Computed values

With r2SCAN meta-GGA, we obtain for Sr₆V₉O₂S₂₂ (P-1) an E_above_hull of 0.0 meV per atom, an atomization energy per atom of 4.80 eV atom⁻¹ and a density of 3.55 g cm⁻³.
Calculations on zinc oxide (I4cm) with r2SCAN meta-GGA yield an E_above_hull of 94 meV per atom, an atomization energy per atom of 3.70 eV atom⁻¹ and a density of 5.11 g cm⁻³. When ZnO (P63mc) is measured, the cohesive energy is 3.78 eV per atom (heats of formation) and the density is 5.6 g/cm³ (pigment).